Calculated properties

r²SCAN run on Hf-Ti-Mn-Co compound HfTiMnCo in No. 216 finished: plasma frequency = 3.34 eV, v_F,rms = 4.36 ×10⁵ m/s, ρλ = 20.4 ×10⁻¹⁶ Ω m²
r²SCAN run on BaAu2GaGe in P4/nmm finished: plasma frequency = 4.27 eV, v_F,rms = 5.77 ×10⁵ m/s, ρλ = 17.9 ×10⁻¹⁶ Ω m², lowest plasma frequency ω_p = 2.52 eV, highest plasma frequency ω_p in any direction = 4.92 eV, best-axis ρλ = 13.4 ×10⁻¹⁶ Ω m²
r²SCAN run on Sc-Pd-Bi compound Sc2Pd2Bi in No. 127 finished: plasma frequency = 4.48 eV, v_F,rms = 5.25 ×10⁵ m/s, ρλ = 14.3 ×10⁻¹⁶ Ω m², lowest plasma frequency ω_p = 3.09 eV, highest plasma frequency ω_p in any direction = 6.41 eV, best-axis ρλ = 7.80 ×10⁻¹⁶ Ω m²
r²SCAN+rVV10 run on francium uranium sulfide (Fr2U3S6) in No. 12 finished: plasma frequency = 1.20 eV, v_F,rms = 2.35 ×10⁵ m/s, ρλ = 81.9 ×10⁻¹⁶ Ω m², lowest plasma frequency ω_p = 0.04 eV, highest plasma frequency ω_p in any direction = 1.48 eV, best-axis ρλ = 54.3 ×10⁻¹⁶ Ω m²
r²SCAN run on strontium copper titanium sulfide (Sr2CuTiS5) in No. 36 finished: plasma frequency = 1.62 eV, v_F,rms = 2.30 ×10⁵ m/s, ρλ = 45.2 ×10⁻¹⁶ Ω m², lowest plasma frequency ω_p = 0.61 eV, highest plasma frequency ω_p in any direction = 2.38 eV, best-axis ρλ = 21.6 ×10⁻¹⁶ Ω m²
r²SCAN run on V-W-Mo compound VWMo in No. 107 finished: plasma frequency = 6.85 eV, v_F,rms = 8.33 ×10⁵ m/s, ρλ = 9.04 ×10⁻¹⁶ Ω m², lowest plasma frequency ω_p = 6.60 eV, highest plasma frequency ω_p in any direction = 6.97 eV, best-axis ρλ = 8.75 ×10⁻¹⁶ Ω m²
r²SCAN run on Ba-Pd-Zn compound BaPdZn3 in No. 221 finished: plasma frequency = 3.02 eV, v_F,rms = 4.83 ×10⁵ m/s, ρλ = 29.6 ×10⁻¹⁶ Ω m²
r²SCAN run on Hf-Ga-Al compound Hf2Ga3Al3 in No. 47 finished: plasma frequency = 6.75 eV, v_F,rms = 8.49 ×10⁵ m/s, ρλ = 9.98 ×10⁻¹⁶ Ω m², lowest plasma frequency ω_p = 6.52 eV, highest plasma frequency ω_p in any direction = 7.12 eV, best-axis ρλ = 9.24 ×10⁻¹⁶ Ω m²
r²SCAN+rVV10 run on potassium barium indium arsenide (K2BaInAs2) in No. 26 finished: plasma frequency = 1.80 eV, v_F,rms = 4.24 ×10⁵ m/s, ρλ = 67.2 ×10⁻¹⁶ Ω m², lowest plasma frequency ω_p = 0.45 eV, highest plasma frequency ω_p in any direction = 2.63 eV, best-axis ρλ = 32.6 ×10⁻¹⁶ Ω m²
r²SCAN run on Sc3RhIn2Al3 in P-62m finished: plasma frequency = 3.20 eV, v_F,rms = 5.06 ×10⁵ m/s, ρλ = 25.0 ×10⁻¹⁶ Ω m², lowest plasma frequency ω_p = 3.14 eV, highest plasma frequency ω_p in any direction = 3.23 eV, best-axis ρλ = 23.9 ×10⁻¹⁶ Ω m²
r²SCAN+rVV10 run on BiY6Sb2Te3 in No. 12 finished: plasma frequency = 4.01 eV, v_F,rms = 6.85 ×10⁵ m/s, ρλ = 21.8 ×10⁻¹⁶ Ω m², lowest plasma frequency ω_p = 3.70 eV, highest plasma frequency ω_p in any direction = 4.33 eV, best-axis ρλ = 19.1 ×10⁻¹⁶ Ω m²
r²SCAN run on PdPtAgB in R3m finished: plasma frequency = 5.13 eV, v_F,rms = 8.47 ×10⁵ m/s, ρλ = 16.5 ×10⁻¹⁶ Ω m², lowest plasma frequency ω_p = 4.65 eV, highest plasma frequency ω_p in any direction = 5.97 eV, best-axis ρλ = 14.2 ×10⁻¹⁶ Ω m²
r²SCAN run on Sc3Zr13 in Amm2 finished: plasma frequency = 3.72 eV, v_F,rms = 2.89 ×10⁵ m/s, ρλ = 11.2 ×10⁻¹⁶ Ω m², lowest plasma frequency ω_p = 3.63 eV, highest plasma frequency ω_p in any direction = 3.80 eV, best-axis ρλ = 10.2 ×10⁻¹⁶ Ω m²
r²SCAN run on Hf-Ta-Nb compound HfTa14Nb in No. 65 finished: plasma frequency = 6.35 eV, v_F,rms = 4.74 ×10⁵ m/s, ρλ = 6.27 ×10⁻¹⁶ Ω m², lowest plasma frequency ω_p = 5.77 eV, highest plasma frequency ω_p in any direction = 7.31 eV, best-axis ρλ = 4.76 ×10⁻¹⁶ Ω m²
r²SCAN run on Fe-Co-Rh compound FeCoRh4 in No. 123 finished: plasma frequency = 3.68 eV, v_F,rms = 2.44 ×10⁵ m/s, ρλ = 10.1 ×10⁻¹⁶ Ω m², lowest plasma frequency ω_p = 2.07 eV, highest plasma frequency ω_p in any direction = 4.26 eV, best-axis ρλ = 7.73 ×10⁻¹⁶ Ω m²
r²SCAN run on Hf-Mn-Zn compound Hf6MnZn5 in No. 71 finished: plasma frequency = 2.37 eV, v_F,rms = 3.11 ×10⁵ m/s, ρλ = 27.9 ×10⁻¹⁶ Ω m², lowest plasma frequency ω_p = 2.08 eV, highest plasma frequency ω_p in any direction = 2.65 eV, best-axis ρλ = 23.1 ×10⁻¹⁶ Ω m²
r²SCAN run on TiRhPdGa in I-4m2 finished: plasma frequency = 2.03 eV, v_F,rms = 3.39 ×10⁵ m/s, ρλ = 43.3 ×10⁻¹⁶ Ω m², lowest plasma frequency ω_p = 1.62 eV, highest plasma frequency ω_p in any direction = 2.67 eV, best-axis ρλ = 26.7 ×10⁻¹⁶ Ω m²
r²SCAN run on V3Ni2Ir3 in Immm finished: plasma frequency = 3.99 eV, v_F,rms = 3.04 ×10⁵ m/s, ρλ = 11.1 ×10⁻¹⁶ Ω m², lowest plasma frequency ω_p = 2.75 eV, highest plasma frequency ω_p in any direction = 4.54 eV, best-axis ρλ = 8.30 ×10⁻¹⁶ Ω m²
r²SCAN run on Ba-Ca-Mg compound BaCaMg17 in No. 160 finished: plasma frequency = 3.53 eV, v_F,rms = 4.92 ×10⁵ m/s, ρλ = 20.9 ×10⁻¹⁶ Ω m², lowest plasma frequency ω_p = 3.47 eV, highest plasma frequency ω_p in any direction = 3.64 eV, best-axis ρλ = 19.6 ×10⁻¹⁶ Ω m²
r²SCAN run on strontium titanium germanide (SrTiGe3) in No. 194 finished: plasma frequency = 2.15 eV, v_F,rms = 2.94 ×10⁵ m/s, ρλ = 37.2 ×10⁻¹⁶ Ω m², lowest plasma frequency ω_p = 2.05 eV, highest plasma frequency ω_p in any direction = 2.20 eV, best-axis ρλ = 36.8 ×10⁻¹⁶ Ω m²
r²SCAN run on Nb-W-Mo compound NbWMo in No. 107 finished: plasma frequency = 6.99 eV, v_F,rms = 9.13 ×10⁵ m/s, ρλ = 9.52 ×10⁻¹⁶ Ω m², lowest plasma frequency ω_p = 6.36 eV, highest plasma frequency ω_p in any direction = 7.28 eV, best-axis ρλ = 8.73 ×10⁻¹⁶ Ω m²
r²SCAN run on Ag-Au compound Ag3Au in No. 59 finished: plasma frequency = 7.97 eV, v_F,rms = 12.7 ×10⁵ m/s, ρλ = 10.1 ×10⁻¹⁶ Ω m², lowest plasma frequency ω_p = 7.94 eV, highest plasma frequency ω_p in any direction = 8.02 eV, best-axis ρλ = 10.0 ×10⁻¹⁶ Ω m²
r²SCAN run on Y-Sc-Rh compound YSc2Rh in No. 63 finished: plasma frequency = 2.14 eV, v_F,rms = 1.96 ×10⁵ m/s, ρλ = 23.3 ×10⁻¹⁶ Ω m², lowest plasma frequency ω_p = 1.65 eV, highest plasma frequency ω_p in any direction = 2.38 eV, best-axis ρλ = 19.2 ×10⁻¹⁶ Ω m²
r²SCAN+rVV10 run on europium indium phosphide (Eu3In2P4) in No. 58 finished: plasma frequency = 0.75 eV, v_F,rms = 2.05 ×10⁵ m/s, ρλ = 193 ×10⁻¹⁶ Ω m², lowest plasma frequency ω_p = 0.42 eV, highest plasma frequency ω_p in any direction = 1.11 eV, best-axis ρλ = 100 ×10⁻¹⁶ Ω m²
r²SCAN run on nickel gallium germanide (Ni3GaGe3) in No. 148 finished: plasma frequency = 4.15 eV, v_F,rms = 6.31 ×10⁵ m/s, ρλ = 19.0 ×10⁻¹⁶ Ω m², lowest plasma frequency ω_p = 3.78 eV, highest plasma frequency ω_p in any direction = 4.79 eV, best-axis ρλ = 14.0 ×10⁻¹⁶ Ω m²
r²SCAN+U run on barium tantalum molybdenum oxide (Ba3Ta2MoO9) in No. 164 finished: plasma frequency = 2.60 eV, v_F,rms = 5.37 ×10⁵ m/s, ρλ = 40.3 ×10⁻¹⁶ Ω m², lowest plasma frequency ω_p = 2.42 eV, highest plasma frequency ω_p in any direction = 2.69 eV, best-axis ρλ = 38.6 ×10⁻¹⁶ Ω m²
r²SCAN run on Rh-Pd-Pt compound Rh2Pd4Pt5 in No. 12 finished: plasma frequency = 4.80 eV, v_F,rms = 3.41 ×10⁵ m/s, ρλ = 8.89 ×10⁻¹⁶ Ω m², lowest plasma frequency ω_p = 4.41 eV, highest plasma frequency ω_p in any direction = 4.99 eV, best-axis ρλ = 8.28 ×10⁻¹⁶ Ω m²
r²SCAN+U run on bismuth copper nickel oxide (BiCuNiO4) in No. 74 finished: plasma frequency = 0.47 eV, v_F,rms = 1.30 ×10⁵ m/s, ρλ = 384 ×10⁻¹⁶ Ω m², lowest plasma frequency ω_p = 0.32 eV, highest plasma frequency ω_p in any direction = 0.56 eV, best-axis ρλ = 313 ×10⁻¹⁶ Ω m²
r²SCAN run on La-Ag-Al compound LaAgAl2 in No. 63 finished: plasma frequency = 4.35 eV, v_F,rms = 5.26 ×10⁵ m/s, ρλ = 14.2 ×10⁻¹⁶ Ω m², lowest plasma frequency ω_p = 3.40 eV, highest plasma frequency ω_p in any direction = 5.05 eV, best-axis ρλ = 10.6 ×10⁻¹⁶ Ω m²
r²SCAN run on zirconium cobalt copper phosphide (Zr4CoCuP2) in No. 6 finished: plasma frequency = 1.75 eV, v_F,rms = 1.93 ×10⁵ m/s, ρλ = 33.7 ×10⁻¹⁶ Ω m², lowest plasma frequency ω_p = 1.29 eV, highest plasma frequency ω_p in any direction = 2.03 eV, best-axis ρλ = 26.1 ×10⁻¹⁶ Ω m²
r²SCAN run on MnAu3Zn in P21/m finished: plasma frequency = 5.69 eV, v_F,rms = 8.60 ×10⁵ m/s, ρλ = 13.6 ×10⁻¹⁶ Ω m², lowest plasma frequency ω_p = 3.99 eV, highest plasma frequency ω_p in any direction = 6.40 eV, best-axis ρλ = 10.8 ×10⁻¹⁶ Ω m²
r²SCAN+rVV10 run on PdVSe4 in Cm finished: plasma frequency = 0.89 eV, v_F,rms = 2.14 ×10⁵ m/s, ρλ = 145 ×10⁻¹⁶ Ω m², lowest plasma frequency ω_p = 0.79 eV, highest plasma frequency ω_p in any direction = 1.02 eV, best-axis ρλ = 114 ×10⁻¹⁶ Ω m²